Task: estimate the PBEsol result for MgZnSeTe (space group Pmm2) (+0.5% biaxial strain in the (001) plane).
Answer: longest distance from Se to its first shell of neighbours 2.580 Å and strain normal to the (001) plane -0.630 %

Task: estimate the HSE06 result for O6 Pb2 Ti1 Zr1 (space group #123).
Answer: calculated band gap 2.85 eV